Task: estimate the CCSD(T)//ωB97X-D3(BJ) result for the gas-phase dissociative electron attachment e⁻ + SiH2(SiMe3) → SiH2⁻ + SiMe3 (remark: not checked against measurements).
Answer: thermodynamic threshold (T = 0 K) 1.46 eV

Q: What does PBEsol (partly with r2SCAN force constants) + T-matrix and Boltzmann transport give for C on Al's site in zinc-blende AlAs [F-43m] (charge -1, no free-carrier scattering, 1e20 defects/cm³) (remark: the same calculation in r2SCAN missed its lab check on dopants that give free carriers; the defect's scattering is probably a little low; from a small supercell, whose images affect the defect strongly)?
A: The mean inverse phonon lifetime at 0.5 THz from defect-induced force-constant changes alone is 0.043 ns⁻¹, the mean inverse phonon lifetime at 1 THz from defect-induced force-constant changes alone is 0.80 ns⁻¹, the mean inverse phonon lifetime at 1.5 THz from defect-induced force-constant changes alone is 5.3 ns⁻¹, the mean inverse phonon lifetime at 2 THz from defect-induced force-constant changes alone is 24 ns⁻¹, the mean inverse phonon lifetime at 3 THz from defect-induced force-constant changes alone is 33 ns⁻¹ and the mean inverse phonon lifetime at 4 THz from defect-induced force-constant changes alone is 26 ns⁻¹.

Q: What does r2SCAN with half a core hole give for an O atom (neighbours Zn at 1.83 Å (which has 3 O), Zn at 1.94 Å (4 O), In at 2.03 Å (5 O)) in amorphous InGaZnO4 with a low mass density of 4.75 g cm⁻³ (defect-free quenched configuration #2, spectral broadening 1 eV, measured ZnO peak used as the energy calibration standard) (remark: not checked against measurements; a learned potential made the glass)?
A: The O K-edge σ_abs at peak 1 of 2 is 0.79 Mb and the O K-edge absorption cross section at the 2nd of 2 peaks is 0.96 Mb.

Task: estimate the r2SCAN on r2SCAN+rVV10 geometries result for a C atom (bonded to 2 N and C; one of 2 alike) of gaseous bis(N,N'-diisopropylacetamidinato)magnesium (Mg(iPr-amd)2) (isolated molecule).
Answer: ground-state q_Bader(C) 1.20 e and final-state Bader charge of C, including the core-hole charge -0.20 e

Q: What does LAK ΔSCF on r2SCAN geometries give for an In atom (neighbours O at 2.08, 2.16, 2.17, 2.21 and 2.26 Å; H at 1.98 Å; nearest metal In at 3.30 Å; 1.98 Å from the defect) at an O vacancy holding one H (charge +1; as H on metal; the missing O was bonded to 3 In; nearest metals In at 2.0 Å, In at 2.2 Å, In at 2.5 Å, In at 3.2 Å and In at 3.7 Å) in amorphous In2O3 (remark: not checked against measurements; a learned potential made the glass; without the cell's charged background, about 0.2 eV higher per unit of positive charge)?
A: The In 3d BE shift vs. mean In BE of the defect-free film is -0.16 eV.

Q: What does ωB97X-D3(BJ) give for the transition state of the gas-phase protolysis Rh(Me-amd)(CO)2 + CH3OH → Rh(CH3O)(CO)2 + HMe-amd (singlet path; HMe-amd: N,N'-dimethylacetamidine, Me-amd: N,N'-dimethylacetamidinate)?
A: The Rh-N distance (breaking bond) is 2.06 Å, the order of the breaking rhodium-nitrogen bond from Mayer analysis is 0.61, the H-O distance (breaking bond) is 0.99 Å, the order of the breaking hydrogen-oxygen bond from Mayer analysis is 0.90, the distance between the Rh and O atoms of the bond being made is 2.40 Å and the Rh–O Mayer bond order (forming bond) is 0.21.

Q: What does HSE06 ΔSCF on r2SCAN geometries give for a Ga atom (with a share of the trapped electrons; neighbours O at 1.87, 1.90 and 1.93 Å; nearest metal Ga at 2.46 Å; 1.66 Å from the defect) at an O vacancy (charge 0; the missing O was bonded to 3 Ga; nearest metals Ga at 1.7 Å, Ga at 1.9 Å, Ga at 3.1 Å, Ga at 3.2 Å and Ga at 3.7 Å) in amorphous-phase Ga2O3 (remark: not checked against measurements; a learned potential made the glass; includes a lasting rearrangement of the glass)?
A: The Ga 2p BE shift vs. mean Ga BE of the defect-free film is -0.54 eV.

Q: What does rev-vdW-DF2 give for gamma2-CoZn13 (remark: not checked against measurements)?
A: The formation enthalpy at 298 K including harmonic vibrational contributions is -0.053 eV atom⁻¹.

Task: estimate the rev-vdW-DF2 result for NH3 adsorbed on W(110), with half a layer of O in threefold hollows (2×1) (coverage 0.88 per nm², intact).
Answer: minimum N-W distance between adsorbate N and surface W 2.30 Å

Task: estimate the r²SCAN result for chromium at an interstitial site (Cr_{i}) in beta-Si3N4 (ground-state configuration along the migration path) (remark: not checked against measurements).
Answer: ΔV_rel (q = +1, EF = EV) 3.3 Å³ and relaxation volume ΔV_rel of the +1 charge state, Fermi energy at the conduction band edge 5.6 Å³

Task: estimate the PBE0-D3(BJ) result for the gas-phase reaction Cu(dmap) + H2O → Cu(OH) + Hdmap (dmap: 1-dimethylamino-2-propoxo) (remark: not checked against measurements).
Answer: reaction enthalpy at 298 K 44.4 kJ mol⁻¹ and reaction entropy change at 298 K, 1 bar 27 J/(mol K)

Task: estimate the r2SCAN+rVV10+SOC result for h-BN (monolayer, free-standing), defect: O2_N (remark: such values missed their lab check).
Answer: (1+/0) defect level above the top of the valence band -0.25 eV, Fermi-level position of the +1/0 charge-state transition, with the vacuum level as zero -6.29 eV, (0/1−) defect level above the top of the valence band 1.82 eV and Fermi-level position of the 0/-1 charge-state transition, with the vacuum level as zero -4.22 eV

Q: What does rev-vdW-DF2 give for the Nb_Co defect 0.7 Å beneath the Si-terminated (111) surface of CoSi2 (remark: this method missed its lab check on pure metals; the thin clean slab is slightly more stable with its upper planes slid)?
A: The energy to replace one cobalt atom with niobium, using solid niobium and ferromagnetic solid cobalt as reservoirs is 1.34 eV and the segregation energy ΔE_seg referenced to a like site 3.8 Å beneath the surface (negative values favour this site) is -0.75 eV.

Q: What does HSE06 give for interstitial H in zinc-blende GaAs [F-43m] (in the lowest form on its migration path) (remark: the same calculation in r2SCAN missed its lab check)?
A: The ΔV_rel (q = +1, EF = EV) is 13.1 Å³ and the relaxation volume ΔV_rel of the +1 charge state, Fermi energy at the conduction band edge is 32.0 Å³.

Q: What does PBEsol give for a single ruthenium adatom on ruthenium (0001) with gallium on a quarter of the top-layer lattice sites (remark: the same calculation in r2SCAN+rVV10 missed its lab check on metal adatoms; functionals disagree on its spin; the added element's arrangement is assumed)?
A: The Eb of the adatom relative to the free atom (negative = bound) is -6.105 eV.

Q: What does r2SCAN+rVV10 give for a full inhibitor layer of methoxytrimethylsilane (bound by SiMe3(OMe) + H* → SiC3H9* + CH4O) on non-crystalline Al2O3 with 7.2 surface OH groups per square nanometer (in-plane cell area 1.11 nm², areal density of 2.7 molecules/nm²) (remark: one patch of a glass that a learned potential made; sensitive to the site; the slab has a lower form; this layer may not form)?
A: The highest occupied level of the slab relative to vacuum is -6.46 eV and the E_LUMO of the slab relative to E_vac is -2.38 eV.

Task: estimate the PBE0-D3(BJ)//ωB97X-D3(BJ) result for the gas-phase dissociative electron attachment e⁻ + nPrCHO → CH3CH2CHCHO + H⁻ (parent molecule: butanal) (remark: not checked against measurements).
Answer: thermodynamic threshold (T = 0 K) 3.04 eV

Q: What does PBEsol on r2SCAN+rVV10 geometries give for an unsupported 2-cation-layer (001) slab cleaved from ferroelectric o-Hf0.5Zr0.5O2 (Pca21) (polar axis c, Hf and Zr in alternate planes, 1×2 cell, with 1 × (O²⁻ added on the positive face and O²⁻ taken off on the negative face) per 53 Å² cell, faces named by its polarization as cut) (remark: not checked against measurements; the film left that phase as it relaxed, and what it became depends on the search)?
A: The slab energy in excess of the bulk crystal divided by the total area of both surfaces is 1.134 J/m2, the energy with respect to the bulk monoclinic (P21/c) phase is 991.3 meV per cation and the vacuum level offset ΔE_vac (positive polar face minus negative polar face) is 0.00 eV.

Task: estimate the r²SCAN result for near-interface oxygen vacancy in a-HfO2/a-InGaZn4O7 (1.8 Å into the a-InGaZn4O7 from interface 1) (remark: one site in one model; shallow levels aren't counted; a lower structure may be missing).
Answer: lowest-formation-energy charge state across the whole amorphous InGaZn4O7 band gap 2 e

Q: What does transition-state theory on optB88-vdW//r2SCAN+rVV10 (no better than guessing on published processes) give for the initial uptake of (cyclopentadienyl)tris(dimethylamido)hafnium after the inhibitor benzotriazole (100 Pa; a layer with a one-molecule gap in each cell wherever it stays) on clean (110) surface of tungsten in comparison with amorphous SiO2 bearing 4.1 OH per square nanometer (at 10 Pa precursor) (remark: r2SCAN+rVV10 missed its lab check on sticking probabilities; first steps on ideal surfaces, not a film's selectivity; one patch of a glass that a learned potential made; the slab has a lower form; this approach missed its lab check on selectivity; uptake on SiO2 is rough; uptake on W(110) may be too high)?
A: The base-10 logarithm of the uptake rate on W(110) relative to SiO2 at 150 °C is 0.0, the base-10 logarithm of the uptake rate on W(110) relative to SiO2 at 250 °C is -0.3 and the base-10 logarithm of the uptake rate on W(110) relative to SiO2 at 350 °C is -1.1.

Q: What does r²SCAN give for Mg on In's site with added H near the interface of amorphous HfO2 on amorphous In3GaZn2O8 (3.2 Å into the amorphous In3GaZn2O8 from interface 1) (remark: one site in one model; this method missed its lab check)?
A: The O–H separation at charge state 0 is 0.986 Å, the harmonic-approximation O-H stretch wavenumber ν̃ at q = 0 is 3342 cm⁻¹, the anharmonic O–H stretch-mode frequency at charge state 0 is 3051 cm⁻¹, the harmonic vibrational frequency of the O-D stretch, charge 0 is 2433 cm⁻¹ and the anharmonic O–D stretching-mode wavenumber (q = 0) is 2281 cm⁻¹.

Task: estimate the r2SCAN with semicore states result for an O atom (bonded to 1 In, 1 Ga and 1 Zn at 1.82 to 2.07 Å) in In-Ga-Zn oxide (amorphous, 4:2:3 metal atomic ratio) (non-defective cell, melt-quench realization 3) (remark: such values missed their lab check; a learned potential made the glass).
Answer: ¹⁷O QCC (C_Q) 4.25 MHz

Task: estimate the ωB97X-D3(BJ) result for gaseous Sn(allyl)Me3⁺ (doublet, cation of: (allyl)trimethyltin).
Answer: Sn partial atomic charge (Hirshfeld) 0.64 e, Hirshfeld charge on the C3H5 (allyl) ligand 0.41 e, lowest net Hirshfeld charge of an individual CH₃ ligand -0.02 e, highest signed partial charge on one Me ligand (Hirshfeld partitioning) -0.01 e, Sn Hirshfeld spin population 0.09 and Hirshfeld spin population on the allyl ligand 0.85

Task: estimate the r²SCAN result for F substituting for Si in an off-center position in orthorhombic TiSi2 [Cmcm] (4c silicon site, first neighbor another silicon atom 2.38 Å away) (remark: not checked against measurements).
Answer: defect formation energy relative to the lowest-energy F site at the Ti-rich limit where a native defect becomes spontaneous 0.00 eV, defect formation energy relative to the lowest-energy F site at the Si-rich limit where a native defect becomes spontaneous 0.72 eV and formation energy relative to the most stable F site, at the midpoint of the chemical potential range 0.00 eV